Calculated properties

With HISS, we obtain for C interstitial near the nitrided SiO2/4H-SiC interface on the polar (0001) and (000-1) faces (1.8 Å into the amorphous SiO2 from interface 1, the Si face, (0001), of 4H-SiC against nitrided SiO2, bonded to 1 C + 1 H at charge +2, bonded to 1 C + 2 Si at charge -2) (remark: one site in one model; shallow levels aren't counted; its rebonding leaves an atom further out short of a bond; the defect moves or rebonds away from this site) a favored charge state with the Fermi energy at the 4H-SiC VBM of 2 e and a most stable charge state when EF lies at the CBM of 4H-SiC of 0.00 e.